When free holes in D024 ZrPt3 is calculated with r2SCAN with spin–orbit coupling (remark: The undoped crystal's own electrons and holes change the coefficient by 10 μV/K or more up to 10²⁰ per cm³ at 300 K, up to 10²¹ at 600 K and up to 10²¹ at 900 K, and the second set's often at heavier doping and lower temperature too. Those values, of which some even have their sign reversed, hang on the overlap, and on giving electrons and holes the same relaxation time. HSE06 gives these bands no gap), the S at carrier concentration 1e+18 cm⁻³ and T = 600 K is -6 uV/K, the S at carrier concentration 1e+19 cm⁻³ and T = 600 K is -6 uV/K, the S at carrier concentration 1e+20 cm⁻³ and T = 600 K is -5 uV/K and the S at carrier concentration 1e+21 cm⁻³ and T = 600 K is 12 uV/K. We ran r2SCAN with spin–orbit coupling on free holes in silver gold fluoride AgAuF6 in No. 148 (remark: The undoped crystal's own electrons and holes change the coefficient by 10 μV/K or more up to 10¹⁸ per cm³ at 600 K and up to 10¹⁹ at 900 K, and the second set's often at heavier doping and lower temperature too. Those values hang on the gap, and on giving electrons and holes the same relaxation time. r2SCAN usually makes a gap too narrow. HSE06 gives these bands a gap of 1.39 eV) and found that its S at carrier concentration 1e+18 cm⁻³ and T = 600 K is 678 uV/K, its S at carrier concentration 1e+19 cm⁻³ and T = 600 K is 586 uV/K, its S at carrier concentration 1e+20 cm⁻³ and T = 600 K is 389 uV/K and its S at carrier concentration 1e+21 cm⁻³ and T = 600 K is 192 uV/K. We ran HSE06 with spin–orbit coupling on free holes in ilmenite-type TlSbO3 and found that its S at carrier concentration 1e+18 cm⁻³ and T = 600 K is 547 uV/K, its S at carrier concentration 1e+19 cm⁻³ and T = 600 K is 350 uV/K, its S at carrier concentration 1e+20 cm⁻³ and T = 600 K is 169 uV/K and its S at carrier concentration 1e+21 cm⁻³ and T = 600 K is 73 uV/K. We ran HSE06 with spin–orbit coupling on n-type conduction in Fe2P-type Pt2Ge and found that its S at carrier concentration 1e+18 cm⁻³ and T = 600 K is 5 uV/K, its S at carrier concentration 1e+19 cm⁻³ and T = 600 K is 5 uV/K, its S at carrier concentration 1e+20 cm⁻³ and T = 600 K is 5 uV/K and its S at carrier concentration 1e+21 cm⁻³ and T = 600 K is 6 uV/K. We ran r2SCAN with spin–orbit coupling on free holes in Ag2In2Te3Se in No. 5 (remark: The undoped crystal's own electrons and holes change the coefficient by 10 μV/K or more up to 10¹⁸ per cm³ at 600 K and up to 10¹⁹ at 900 K, and the second set's often at heavier doping and lower temperature too. Those values, of which some even have their sign reversed, hang on the gap, and on giving electrons and holes the same relaxation time. r2SCAN usually makes a gap too narrow. HSE06 gives these bands a gap of 0.79 eV) and found that its S at carrier concentration 1e+18 cm⁻³ and T = 600 K is 373 uV/K, its S at carrier concentration 1e+19 cm⁻³ and T = 600 K is 361 uV/K, its S at carrier concentration 1e+20 cm⁻³ and T = 600 K is 189 uV/K and its S at carrier concentration 1e+21 cm⁻³ and T = 600 K is 71 uV/K. We ran HSE06 with spin–orbit coupling on n-type conduction in Cd2TeSe in No. 115 and found that its S at carrier concentration 1e+18 cm⁻³ and T = 600 K is -298 uV/K and its S at carrier concentration 1e+19 cm⁻³ and T = 600 K is -128 uV/K. When n-type conduction in tungsten aluminum boride MAB phase is calculated with HSE06 with spin–orbit coupling, the S at carrier concentration 1e+18 cm⁻³ and T = 600 K is -24 uV/K, the S at carrier concentration 1e+19 cm⁻³ and T = 600 K is -24 uV/K, the S at carrier concentration 1e+20 cm⁻³ and T = 600 K is -25 uV/K and the S at carrier concentration 1e+21 cm⁻³ and T = 600 K is -25 uV/K. We ran HSE06 with spin–orbit coupling on n-type conduction in Sr3O(CO4) in No. 140 and found that its S at carrier concentration 1e+18 cm⁻³ and T = 600 K is -780 uV/K, its S at carrier concentration 1e+19 cm⁻³ and T = 600 K is -582 uV/K, its S at carrier concentration 1e+20 cm⁻³ and T = 600 K is -383 uV/K and its S at carrier concentration 1e+21 cm⁻³ and T = 600 K is -183 uV/K. We ran r2SCAN with spin–orbit coupling on free holes in barium calcium magnesium arsenide BaCaMgAs2 in No. 36 (remark: The undoped crystal's own electrons and holes change the coefficient by 10 μV/K or more up to 10¹⁸ per cm³ at 900 K, and the second set's often at heavier doping and lower temperature too. Those values hang on the gap, and on giving electrons and holes the same relaxation time. r2SCAN usually makes a gap too narrow. HSE06 gives these bands a gap of 1.19 eV) and found that its S at carrier concentration 1e+18 cm⁻³ and T = 600 K is 521 uV/K, its S at carrier concentration 1e+19 cm⁻³ and T = 600 K is 326 uV/K, its S at carrier concentration 1e+20 cm⁻³ and T = 600 K is 157 uV/K and its S at carrier concentration 1e+21 cm⁻³ and T = 600 K is 58 uV/K. When electrons in Ca5As3F in I4/mcm is calculated with HSE06 with spin–orbit coupling, the S at carrier concentration 1e+18 cm⁻³ and T = 600 K is -546 uV/K, the S at carrier concentration 1e+19 cm⁻³ and T = 600 K is -357 uV/K, the S at carrier concentration 1e+20 cm⁻³ and T = 600 K is -206 uV/K and the S at carrier concentration 1e+21 cm⁻³ and T = 600 K is -77 uV/K. We ran r2SCAN with spin–orbit coupling on free holes in C4H18Cl6Hg3N2O2S2 in No. 2 (remark: The holes are so heavy that they may hop rather than move in bands, which the calculation assumes) and found that its S at carrier concentration 1e+18 cm⁻³ and T = 600 K is 755 uV/K, its S at carrier concentration 1e+19 cm⁻³ and T = 600 K is 557 uV/K, its S at carrier concentration 1e+20 cm⁻³ and T = 600 K is 358 uV/K and its S at carrier concentration 1e+21 cm⁻³ and T = 600 K is 158 uV/K. When free holes in tantalum iridium antimonide Ta4Ir5Sb5 in No. 82 is calculated with r2SCAN with spin–orbit coupling (remark: The undoped crystal's own electrons and holes change the coefficient by 10 μV/K or more up to 10¹⁸ per cm³ at 900 K, and the second set's often at heavier doping and lower temperature too. Those values hang on the gap, and on giving electrons and holes the same relaxation time. HSE06 gives these bands a gap of 1.53 eV), the S at carrier concentration 1e+18 cm⁻³ and T = 600 K is 704 uV/K, the S at carrier concentration 1e+19 cm⁻³ and T = 600 K is 506 uV/K, the S at carrier concentration 1e+20 cm⁻³ and T = 600 K is 310 uV/K and the S at carrier concentration 1e+21 cm⁻³ and T = 600 K is 128 uV/K. We ran r2SCAN with spin–orbit coupling on holes in PrOI in P4/nmm and found that its S at carrier concentration 1e+18 cm⁻³ and T = 600 K is 675 uV/K, its S at carrier concentration 1e+19 cm⁻³ and T = 600 K is 478 uV/K, its S at carrier concentration 1e+20 cm⁻³ and T = 600 K is 285 uV/K and its S at carrier concentration 1e+21 cm⁻³ and T = 600 K is 114 uV/K. When holes in TlAlO2 in Fd-3m is calculated with HSE06 with spin–orbit coupling, the S at carrier concentration 1e+18 cm⁻³ and T = 600 K is 815 uV/K, the S at carrier concentration 1e+19 cm⁻³ and T = 600 K is 617 uV/K, the S at carrier concentration 1e+20 cm⁻³ and T = 600 K is 418 uV/K and the S at carrier concentration 1e+21 cm⁻³ and T = 600 K is 220 uV/K. When n-type conduction in barium yttrium copper telluride BaYCuTe3 in No. 63 is calculated with r2SCAN with spin–orbit coupling (remark: The undoped crystal's own electrons and holes change the coefficient by 10 μV/K or more up to 10¹⁸ per cm³ at 600 K and up to 10¹⁹ at 900 K, and the second set's often at heavier doping and lower temperature too. Those values hang on the gap, and on giving electrons and holes the same relaxation time. r2SCAN usually makes a gap too narrow. HSE06 gives these bands a gap of 0.90 eV), the S at carrier concentration 1e+18 cm⁻³ and T = 600 K is -497 uV/K, the S at carrier concentration 1e+19 cm⁻³ and T = 600 K is -315 uV/K and the S at carrier concentration 1e+20 cm⁻³ and T = 600 K is -137 uV/K. We ran HSE06 with spin–orbit coupling on free holes in calcium tin hydride Ca3SnH2 in No. 63 and found that its S at carrier concentration 1e+18 cm⁻³ and T = 600 K is 427 uV/K, its S at carrier concentration 1e+19 cm⁻³ and T = 600 K is 382 uV/K, its S at carrier concentration 1e+20 cm⁻³ and T = 600 K is 208 uV/K and its S at carrier concentration 1e+21 cm⁻³ and T = 600 K is 111 uV/K.